{"formula": "Pd2Cd5In", "sg": "P3m1", "xc": "PET-OMat-S (machine-learned potential)", "Hill-averaged shear modulus G_H [GPa]": 22.06, "E_VRH [GPa]": 60.17, "max. Γ phonon freq. (computed cell) [cm^-1]": 156.9, "Poisson's ratio (Voigt–Reuss–Hill average)": 0.364, "longitudinal sound velocity v_l (polycrystalline) [km/s]": 3.413, "polycrystalline shear wave velocity [km/s]": 1.578}
{"formula": "Y2ZnIn", "sg": "Fm-3m", "case": "(110) surface, 7.7 Å film", "xc": "r²SCAN", "remark": "doubtful", "density of states N(E) averaged over approximately E_F ± 0.2 eV [states/eV per atom]": 0.773}
{"formula": "InAl3PAs3", "sg": "P3m1", "case": "neutral As vacancy defect (VAs) (site 4 of 6), 48 atoms per supercell", "xc": "r²SCAN", "remark": "doubtful", "total magnetization of the cell [μ_B]": 0.333, "largest on-site spin moment [μ_B]": 0.044}
{"formula": "AuIn2Sn2Sb", "sg": "R-3m", "case": "(11-20)-oriented surface, 8.1 Å thick film", "xc": "r²SCAN", "work function φ [eV]": 4.4}
{"formula": "Fe2Co2PtNi", "sg": "P-3m1", "case": "(10-10)-oriented surface, 3.5 Å thick film", "xc": "BEEF-vdW", "total magnetic moment per atom [μB per atom]": 1.7}
{"formula": "TiCoGe", "sg": "Pnma", "case": "(100)-oriented surface, 6.1 Å thick film", "xc": "LDA", "work function φ [eV]": 3.2}
{"formula": "Ag2CdGeS4", "sg": "Pna21", "xc": "PET-MAD-S 1.6 (machine-learned potential)", "E_form [eV/atom]": -0.5}
{"formula": "Mg8Hf3ZrPb4", "sg": "I4/mmm", "xc": "r²SCAN", "density ρ [g cm⁻³]": 7.863, "average nearest-neighbour interatomic distance [Å]": 3.105, "a [Å]": 8.794, "unit-cell parameter c [Å]": 9.011, "average distance from Hf to its 12 nearest neighbors [Å]": 3.133, "average distance from Zr to its 12 nearest neighbors [Å]": 3.140}
{"formula": "Cd6SSe3Te2", "sg": "Cm", "case": "neutral interstitial F (F(i)), pure-element reservoirs, 24-atom supercell", "xc": "r²SCAN+D4", "remark": "doubtful: it includes the strain energy of another functional's geometry", "formation energy [eV]": -2.0}
{"formula": "Sc3MnAl3Si2", "sg": "P-62m", "case": "(10-10)-oriented surface, 22.8 Å thick film", "xc": "LDA", "remark": "not the ground state; doubtful", "work function φ [eV]": 3.2}
{"formula": "Nb4Mo5", "sg": "P-3m1", "case": "neutral Mo vacancy (next to 1 Mo and 7 Nb), 36-atom cell, Nb-rich", "xc": "PET-OMAD-S (machine-learned potential)", "formation energy [eV]": 2.7}
{"formula": "Mg3Zr2Ga3", "sg": "Pmmm", "case": "neutral Zr vacancy defect (VZr), pure-element reservoirs, 32-atom supercell", "xc": "HSE06", "remark": "doubtful: it includes the strain energy of another functional's geometry", "formation energy [eV]": 2.2}
{"formula": "Na2SrO2", "sg": "P-3m1", "case": "(11-20)-oriented surface, 9.4 Å thick film", "xc": "HISS+SOC", "calculated electronic band gap [eV]": 3.5}
{"formula": "Mg2TiO4", "sg": "Pbam", "case": "vanadium atom occupying a Ti lattice site, substitution level 1/4", "xc": "r²SCAN+D3(BJ)", "total magnetization of the cell [μ_B]": 1, "largest on-site spin moment [μ_B]": 0.835}
{"formula": "Nb2Ni3Si Laves phase", "case": "neutral Nb-on-Ni antisite (NbNi), 36 atoms per supercell", "xc": "PBEsol", "density of states N(E) averaged over approximately E_F ± 0.4 eV [states/eV per atom]": 1.112}
{"formula": "NbMoRuC", "sg": "P-6m2", "xc": "rev-vdW-DF2", "calculated electronic band gap [eV]": 0.0}